crystal, symmetry, functional, theoretical least direct gap [eV]
Zn3Te2Se, Imm2, HSE06 hybrid DFT, 2.06